| crystal | symmetry | case | method | calculated smallest direct gap [eV] |
|---|---|---|---|---|
| ordered In0.8Ga0.2As0.4Sb0.6(100) slab | I-4m2 | slab thickness = 8.9 Å | r2SCAN meta-GGA | 0.671 |